First-principles data

- (010) HfMoN$_2$ surface (space group Pnma), 4.5 Å slab: rev-vdW-DF2 density of states within about 0.2 eV of the Fermi level 0.581 states/eV per atom
- NiAg$_{11}$Sn$_4$ (space group Pmm2), Au at the Ag position (site 1 of 7), substitution level 1/22: r2SCAN+SOC (remark: doubtful: it includes the strain energy of another functional's geometry) substitution energy -0.2 eV